DFT results

monoclinic Bi₅Sb₇ (Cm) was studied in MACE-MPA-0 (machine-learned potential), where its average volume per atom equals 34.4 Å³/atom.